Computed values

formula  space group  system  method  remark  result
CdHgZnSe3  Imm2  -  Stillinger-Weber (force field)  -  bulk elastic modulus 57 GPa
intermetallic Zr2MoAu  Fm-3m  biaxial ε_∥ = +1%, (001) plane  DFT (LDA)  -  calculated energy band gap 0.00 eV
RbNa2AgO2  Pnnm  -  DFT-PBEsol  without LO-TO splitting  highest optical phonon frequency at Γ 564 cm^-1
ScBaSiF  P4/nmm  biaxial ε_∥ = +1.5%, (100) plane  DFT-r2SCAN  -  energy difference ΔE with respect to the unstrained lattice 3.043 meV/atom; ⟨σ_∥⟩ (tension positive) 1.263 GPa
intermetallic RhIn2  Fm-3m  -  DFT-r2SCAN  -  ρ_calc 8.747 g/cm^3; average nearest-neighbor distance ⟨d_NN⟩ 2.737 Å; lattice constant a 6.321 Å; average nearest-neighbor distance at the 4-coordinate In site 2.737 Å
Al3BP3As  Pmm2  -  DFT-r2SCAN  -  lattice constant a 3.708 Å; length of lattice vector b 7.514 Å; c-axis lattice parameter 5.337 Å; ρ_calc 2.899 g/cm^3; average nearest-neighbor distance ⟨d_NN⟩ 2.210 Å; shortest B–neighbor distance in the first coordination shell 2.014 Å
intermetallic ZnPt5  C2/m  -  DFT-r2SCAN  -  electronic density of states near the Fermi level (within about 0.2 eV) 0.968 states/eV per atom
calcium manganese arsenide CaMn2As2  P-3m1  biaxial ε_∥ = +2%, (0001) plane  DFT-HSE06  not the ground state  frequency of the lowest Γ-point optical mode (negative values denote imaginary frequencies) 91.71 cm^-1
chromium selenide CrSe2  Cmcm  -  r²SCAN-L  -  total magnetic moment per atom 0.00 Bohr magnetons per atom
thallium indium ruthenium hydride TlInRuH6  P312  -  DFT-HSE06  -  electron band mass 0.52 m_e
cadmium mercury beryllium telluride CdHgBe2Te4  P3m1  -  DFT-r2SCAN  -  electron band mass 0.12 m_e
Pb3SnF4Br4  Cm  uniaxial strain ∥ [010]: -0.8%  GW (G0W0@r²SCAN)  -  calculated energy band gap 3.73 eV